Computed values

Compound, Space group, Method, Remark, Formation energy from the elements [eV per atom], observed
Ga4AlSb3As2, #44, PBE, -, -0.24, -
NaLiLa2Ti4O12, I4/mmm, vdW-DF2, doubtful: it includes the strain energy of another functional's geometry, -3.35, -
chalcopyrite CdGeAs2, #122, r2SCAN, -, -0.16, formation enthalpy -64.8 kJ/mol
Ge6SnC, #8, PBEsol, -, 0.31, -
ordered Sn0.5Si0.5O2, #65, SevenNet-0 (machine-learned potential), -, -2.04, -
Hf2TaNbC4, C2/m, r2SCAN, -, -0.96, -
In4Al2B2SbAs7, #38, MACE-MPA-0 (machine-learned potential), -, -0.05, -
6R-PbI2, R-3m, LDA, -, -0.97, "PbI2 (trigonal, P-3m1): formation enthalpy -175.5 kJ/mol (298 K)"